Calculated properties

Task: estimate the LDA result for rhombohedral CoNi$_2$Si$_4$ (R$\bar{3}$m, no. 166) (lattice fixed to that of PtNi$_2$Si$_4$).
Answer: calculated band-gap energy 0.00 eV

Task: estimate the HSE result for monoclinic Cu$_2$Ga$_2$SiGeSe$_8$ (C2, no. 5).
Answer: calculated band-gap energy 2.15 eV

Task: estimate the HSE result for tetragonal RbCd$_4$Bi$_3$ (P4/mmm, no. 123).
Answer: calculated band-gap energy 0.00 eV

Q: What does r²SCAN give for rhombohedral TiV$_3$C$_3$ (R3m, no. 160) ((0001) in-plane biaxial strain of +3%)?
A: The calculated band-gap energy is 0.00 eV.

Task: estimate the HSE result for La2SbSe (Fd-3m).
Answer: calculated band-gap energy 0.00 eV

Task: estimate the HSE06+D3 result for monoclinic C$_6$Br$_4$O$_6$Ru$_2$ (C2/m, no. 12) (shear strain of +2.4% between the [100] and [010] directions).
Answer: calculated band-gap energy 3.55 eV

Task: estimate the r2SCAN+rVV10 result for tetragonal Ti$_5$Cu$_4$Al (P4/mmm, no. 123) (lattice fixed to that of Ti$_5$Ru$_4$Al).
Answer: calculated band-gap energy 0.00 eV

Task: estimate the LDA result for tetragonal V$_3$PdCu (I4mm, no. 107).
Answer: calculated band-gap energy 0.00 eV

Q: What does GGA-PBEsol give for orthorhombic Ni$_3$Ag$_2$Ga (Cmmm, no. 65)?
A: The calculated band-gap energy is 0.00 eV.

Task: estimate the HSE result for V2MoGe2 (P4/mbm) (+1% biaxial strain in the (110) plane).
Answer: calculated band-gap energy 0.00 eV

Task: estimate the HSE result for rhombohedral CsTaF$_6$ (caesium hexafluorotantalate) (R$\bar{3}$m, no. 166).
Answer: calculated band-gap energy 8.57 eV

Q: What does HSE06@PBE give for monoclinic Pb$_2$BiTaO$_6$ (C2/m, no. 12)?
A: The calculated band-gap energy is 2.66 eV.

Task: estimate the PBEsol+DMFT result for rhombohedral CsCrTe$_2$ (R3m, no. 160) ((0001) in-plane biaxial strain of +1%).
Answer: calculated band-gap energy 0.83 eV

Q: What does GW (G0W0@r2SCAN) give for Co4P6N12S (I-43m) (remark: not the ground state)?
A: The calculated band-gap energy is 3.18 eV.

Q: What does r²SCAN give for monoclinic Al$_2$Zr$_2$Se$_3$S$_3$ (Pm, no. 6)?
A: The calculated band-gap energy is 0.00 eV.

Q: What does GGA-PBEsol give for trigonal Hg$_2$Be$_2$SeTe$_3$ (P3m1, no. 156)?
A: The calculated band-gap energy is 0.00 eV.